DFT results

Sr5Si3 (I4/mcm), biaxial ε_∥ = +1.5%, (001) plane | PBEsol | strain component in the direction normal to (001) -1.345 %
Sr2TiRuO6 (I4/m), biaxial ε_∥ = +0.5%, (001) plane | PBE | strain component in the direction normal to (001) -0.352 %
RuCuAl4 (P4/nmm), biaxial ε_∥ = -2%, (001) plane | PBE | strain component in the direction normal to (001) 2.649 %
ordered ZrGe0.5Si0.5S (P-4m2), biaxial ε_∥ = +1.6%, (001) plane | PBEsol | strain component in the direction normal to (001) -0.841 %
KLaSn2O6 (I-42m), biaxial ε_∥ = -2.25%, (001) plane | PBEsol | strain component in the direction normal to (001) 1.788 %
Pb4SnSe5 (I4/mmm), biaxial ε_∥ = -0.8%, (001) plane | PBEsol | strain component in the direction normal to (001) 0.128 %
FePt3 (P4/mmm), biaxial ε_∥ = +2.25%, (001) plane | PBEsol | strain component in the direction normal to (001) -2.767 %
AgInCr2O8 (I-4), biaxial ε_∥ = -0.8%, (001) plane | PBE (remark: doubtful) | strain component in the direction normal to (001) 1.237 %
ZnIn2Te4 (I-4), +0.8% biaxial strain in the (001) plane | PBE | strain component in the direction normal to (001) -0.746 %
Fe2ZrSi2 (I4/mmm), biaxial ε_∥ = -2.4%, (001) plane | PBEsol | strain component in the direction normal to (001) 2.679 %
Cu2OSe (P-4m2), biaxial ε_∥ = -1.6%, (001) plane | PBE | strain component in the direction normal to (001) 1.371 %
Co6ZnGeC2 (P4/mmm), biaxial ε_∥ = +0.8%, (001) plane | LDA | strain component in the direction normal to (001) -0.521 %
chalcopyrite CdSnSb2, biaxial ε_∥ = -1.5%, (001) plane | r2SCAN | strain component in the direction normal to (001) 1.773 %
Pb3ZrTi2O9 (P4mm), biaxial ε_∥ = +0.75%, (001) plane | PBE | strain component in the direction normal to (001) -2.343 %
CuBiS2 (Pnma), +2.4% biaxial strain in the (001) plane | PBE (remark: doubtful) | strain component in the direction normal to (001) -2.319 %
ordered CsCl0.5Br0.5 (P4mm), biaxial ε_∥ = -1%, (001) plane | PBE | strain component in the direction normal to (001) 0.388 %
Ba2TiTaO6 (P4/mmm), biaxial ε_∥ = -2.25%, (001) plane | PBE | strain component in the direction normal to (001) 1.606 %
ordered Hf0.5Ti0.5O2 (I-4m2), biaxial ε_∥ = +2.4%, (001) plane | LDA | strain component in the direction normal to (001) -3.029 %
LiScCoH5 (P4/nmm), +1.5% biaxial strain in the (001) plane | PBE | strain component in the direction normal to (001) -0.619 %
CuNi2O4 (Fd-3m), biaxial ε_∥ = +1.6%, (001) plane | PBEsol (remark: doubtful) | strain component in the direction normal to (001) -2.453 %
Sr3GaNbO7 (I4mm), -2% biaxial strain in the (001) plane | PBEsol | strain component in the direction normal to (001) 2.767 %
Hf2Zr3O10 (I4/mmm), +1.2% biaxial strain in the (001) plane | PBEsol | strain component in the direction normal to (001) -0.441 %
WNbCo6 (P4/mmm), biaxial ε_∥ = +1.2%, (001) plane | r2SCAN | strain component in the direction normal to (001) -1.102 %
CsSnBrI2 perovskite (P4/mmm), +0.75% biaxial strain in the (001) plane | r2SCAN | strain component in the direction normal to (001) -0.219 %
LaIrIn5 (P4/mmm), biaxial ε_∥ = -0.8%, (001) plane | PBEsol | strain component in the direction normal to (001) 0.665 %
AuAlTeSe (P4/nmm), biaxial ε_∥ = -0.5%, (001) plane | rev-vdW-DF2 | strain component in the direction normal to (001) 0.748 %
BaTiGe (P4/nmm), biaxial ε_∥ = -1.6%, (001) plane | r2SCAN | strain component in the direction normal to (001) 1.196 %
RuNiAl4 (I4/mmm), -1% biaxial strain in the (001) plane | PBEsol | strain component in the direction normal to (001) 0.438 %
niobium monophosphide (NbP) (I41md), biaxial ε_∥ = +1%, (001) plane | PBEsol | strain component in the direction normal to (001) -0.823 %
beta-cristobalite silicon(IV) oxide (I-42d), biaxial ε_∥ = -0.5%, (001) plane | PBE | strain component in the direction normal to (001) 0.198 %
Sr3NbTi2O9 (P4/mmm), biaxial ε_∥ = -4.5%, (001) plane | PBE | strain component in the direction normal to (001) 3.093 %
zirconium oxide (ZrO2) (P42/nmc), biaxial ε_∥ = -1%, (001) plane | PBEsol | strain component in the direction normal to (001) 0.453 %